Simulation summary

Calculations on a Ga atom (with a share of the trapped electrons; neighbours O at 1.81, 1.83 and 1.96 Å; nearest metal Ga at 2.60 Å; 1.56 Å from the defect) at an O vacancy (charge 0; the missing O was bonded to 2 Ga and 1 Zn; nearest metals Ga at 1.6 Å, Ga at 1.6 Å, Zn at 2.0 Å, Zn at 3.8 Å and In at 3.8 Å) in amorphous InGaZnO$_4$ (a-InGaZnO$_4$) with r2SCAN (remark: such values missed their lab check; a learned potential made the glass) yield a quadrupole interaction constant C_Q of the ⁷¹Ga nucleus of 25.2 MHz and an EFG asymmetry parameter η of 0.31.